Calculated properties

Calculations on Ra$_2$PdO$_4$ (I4/mmm, no. 139) with DFT-r2SCAN yield a ρλ along the worst axis of 234 ×10⁻¹⁶ Ω m².
With r2SCAN+U, we obtain for Na$_2$PbCuF$_6$ (P2$_1$/c, no. 14) an E$_f$ of -2.48 eV atom⁻¹.
With DFT-r2SCAN, we obtain for BaMgRuIn2 (P4/mmm) a free-carrier plasma energy without interband screening of 2.98 eV, a lowest bulk plasmon energy of 11.02 eV, a solar absorptance α$_s$ (opaque) of 59 %, a daylight transmittance of a 10 nm film of 29 %, a bandwidth of hyperbolic dispersion of 0.00 eV and an average interband contribution to Im(ε) in the 800–2500 nm range of 4.8.
With r2SCAN+U, we obtain for BeFe$_2$PaO$_6$ (P1, no. 1) an E$_f$ of -2.55 eV atom⁻¹.
With DFT-r2SCAN, we obtain for BaFeRuP$_2$ (I-4m2, no. 119) a magnetization M of 0.00 μB per atom.
Calculations on Ti$_3$Rh$_2$Cu (Cmmm, no. 65) with DFT-r2SCAN yield a free-carrier plasma energy without interband screening of 3.99 eV, a lowest bare plasma energy over all polarisations of 3.37 eV, a lowest bulk plasmon energy of 13.75 eV, a −Re(ε)/Im(ε) at a wavelength of 633 nm of 0.06, a solar absorptance α$_s$ (opaque) of 42 % and a daylight transmittance of a 10 nm film of 37 %.
With DFT-r2SCAN, we obtain for YBO3 (R-3c) an average Bader charge of Y of 2.33 e, an average Bader charge of B of 2.41 e and an average Bader charge of O of -1.58 e.
Calculations on Zr$_2$ZnIn$_5$ (Pbam, no. 55) with DFT-r2SCAN yield a R(450 nm) of 59 %, a R(550 nm) of 58 %, a R(633 nm) of 52 % and a R(650 nm) of 51 %.
With DFT-HSE06, we obtain for K$_2$YNb$_5$O$_{15}$ (Cmmm, no. 65) a computed energy gap of 3.09 eV.
With r2SCAN+U, we obtain for Cs$_2$LiWF$_6$ (Pmmn, no. 59) an n-type DOS effective mass of 0.31 m₀, an effective DOS N$_c$ (T = 300 K) of 4.4e+18 per cm³, a separation between the lowest conduction band and the next one of the same spin of 0.95 eV, a spin splitting between the conduction band edges of 0.47 eV, a hole effective mass m$_h$* of 17 m₀ and a hole density-of-states effective mass of 12 m₀.
With r2SCAN+rVV10, we obtain for RbKPu$_2$Cl$_8$ (P2/m, no. 10) an absolute local spin moment on Pu including SOC of 4.51 μ_B.
With r2SCAN+U+rVV10, we obtain for Ni$_2$Ge(BO$_3$)$_2$ (R-3, no. 148) a Ni 3d electron count per atom (filled states) of 8.2, a centroid of the occupied Ni 3d PDOS (E$_{VBM}$ = 0) of -3.55 eV, a Ge 4s electron count per atom (filled states) of 1.9, a centroid of the occupied Ge 4s PDOS (E$_{VBM}$ = 0) of -4.97 eV, a Ge 4p electron count per atom (filled states) of 1.0 and a centroid of the occupied Ge 4p PDOS (E$_{VBM}$ = 0) of -4.86 eV.